DFT results

With r2SCAN+rVV10 shifted to the HSE06 gap, we obtain for C8H20Br2N2 in P21/c a refractive index at 589 nm (along b) of 1.71, a refractive index at 589 nm (at 5° from a) of 1.72 and a refractive index at 589 nm (nearly perpendicular to the ab plane) of 1.72. Calculations on K2Pt(H2O2)(CN)4 in C2/c with r2SCAN shifted to the HSE06 gap yield a refractive index at 589 nm (along b) of 1.82, a refractive index at 589 nm (perpendicular to the bc plane) of 1.82 and a refractive index at 589 nm (along c) of 2.28.